r2SCAN+rVV10 run on La4As3Te (Pmmm) finished: ρ × λ (worst axis) = 36.1 ×10⁻¹⁶ Ω m²
DFT (r2SCAN) run on ZnCu5Ge (C2/c, No. 15) finished: ρ × λ (worst axis) = 12.6 ×10⁻¹⁶ Ω m²
DFT (r2SCAN) run on D011 nickel trialuminide finished: ρ × λ (worst axis) = 18.4 ×10⁻¹⁶ Ω m²
DFT (r2SCAN) run on AgFeLa3 (C2/m, No. 12) finished: ρ × λ (worst axis) = 35.0 ×10⁻¹⁶ Ω m², spin polarization P of the electric current = 17 %